Simulation summary

## ZnInGaO4 (indium gallium zinc oxide) in R3m, Zr dopant on an In site, ordered model, q = +1
HSE06 results
remark: its small supercell probably lowers the symmetry
distance from Zr to O (the 3 nearest O): 2.11 Å
stretching force constant between Zr and O (the 3 nearest O): 5.4 eV/Å²
distance from Zr to O (the 4th to 6th nearest O): 2.16 Å
stretching force constant between Zr and O (the 4th to 6th nearest O): 2.8 eV/Å²

## gaseous GeMe(OMe)3, name: trimethoxy(methyl)germane
ωB97X-D3(BJ) results
Ge-C distance (center to ligand): 1.919 Å
shortest Ge-O distance (center to ligand): 1.761 Å
longest Ge-O distance (center to ligand): 1.776 Å
smallest C-Ge-O angle: 108 degrees
largest C-Ge-O angle: 115 degrees
smallest O-Ge-O angle: 104 degrees

## the gas-phase dissociative electron attachment e⁻ + BH(OiPr) → BH⁻ + OiPr
B2GP-PLYP-D3(BJ)//ωB97X-D3(BJ) results
remark: not checked against measurements
thermochemical threshold energy at 0 K: 5.15 eV

## LiF(100), reaction Li* + F* + Si(CH3)3(OCH3)(g) → Li vacancy + Li(OCH3)(g) + SiF(CH3)3(g) at a top Li atom (originally bonded to 5 F), 1.18 nm² cell
HSE06-D3(BJ)//r²SCAN+rVV10 results
remark: r2SCAN+rVV10 missed its lab check on which materials etch
overall reaction energy per atom removed: 4.42 eV

## c-silicon, defect pair of Zn on a lattice site and Ge on a lattice site, charge -1, spin 1/2, about Cs symmetry, nucleus: Si with 4 Si at 2.35 to 2.36 Å, 5.97 Å from the atom with the most spin
r²SCAN on HSE06 geometries results
remark: sensitive to the k-mesh; the isotropic part lacks core polarization
isotropic ²⁹Si hyperfine coupling a: -12.6 MHz
axial ²⁹Si hyperfine coupling b (A∥ = a + 2b): -3.60 MHz

## RhCl(CO)2⁺ + CO + 2e⁻ channel in electron ionization of gas-phase RhCl(CO)3
B2GP-PLYP-D3(BJ)//ωB97X-D3(BJ) results
remark: not checked against measurements
thermochemical threshold energy at 0 K: 10.97 eV

## RuAl(110) / cubic 3C-SiC(111) (Si-terminated) coincidence interface containing interstitial N, 1 solute per 1.64 nm², 13:20 surface unit cell match, twist angle 16.1°, SiC strain 0.8% and -1.3%
PBEsol results
remark: the same calculation in r2SCAN missed its lab check; an idealized interface, with no sites tried inside the SiC; includes a transfer of charge that parted faces wouldn't have
Rice-Wang change in the work of separation per solute atom (negative if embrittling) (solute on the SiC fracture surface): -0.84 eV

## interstitially incorporated Mo in amorphous Ta2O5, total cell charge +3, mean over cells of the lowest-energy site
r2SCAN results
remark: a learned potential made the glass
Bader charge of Mo: 1.99 e
net spin moment: 3 μB